First-principles data

- BFe$_{14}$La$_2$ (space group P4$_2$/mnm, tetragonal): r2SCAN heat of formation -0.01 eV/atom
- B-tantalum(V) oxide: r2SCAN net spin moment 0.00 μB per atom